DFT results

r²SCAN run on CuGaAlPN4 [I-4] finished: E_form = -0.75 eV atom⁻¹
r2SCAN+rVV10 run on BiGeSe4 [P63/mmc] finished: E_form = -0.05 eV atom⁻¹
r²SCAN run on Ge3WN6 [Pm] finished: E_form = -0.26 eV atom⁻¹
r²SCAN run on InZr2SiN5 [Pnma] finished: E_form = -1.16 eV atom⁻¹
r²SCAN run on MnFeHfN3 [R3m] finished: E_form = -0.89 eV atom⁻¹
r2SCAN+U+rVV10 run on BiFe3O6 [Pbcm] finished: E_form = -1.61 eV atom⁻¹
r2SCAN+U run on Ni3ZrO5 [Pc] finished: E_form = -2.06 eV atom⁻¹
r2SCAN+rVV10 run on Ni3TiTe5 [Pm] finished: E_form = -0.40 eV atom⁻¹
r2SCAN+rVV10 run on ScMn3P3 [P2_1/m] finished: E_form = -0.86 eV atom⁻¹
r²SCAN run on NiPd8Be7 [Pm-3m] finished: E_form = -0.49 eV atom⁻¹
r2SCAN+rVV10 run on CuMnOSe [P2_1/c] finished: E_form = -1.00 eV atom⁻¹
r²SCAN run on MgVMo3N6 [P-6c2] finished: E_form = -0.87 eV atom⁻¹
r²SCAN run on CsBaSi2NH6F22 [P1] finished: E_form = -2.33 eV atom⁻¹
r2SCAN+rVV10 run on Bi3GaTe6 [C2/m] finished: E_form = -0.25 eV atom⁻¹
r2SCAN+rVV10 run on ZrSe2 [Fd-3m], spin polarization neglected finished: E_form = -1.56 eV atom⁻¹
r²SCAN run on ZnBe2Si3N6 [C2] finished: E_form = -1.22 eV atom⁻¹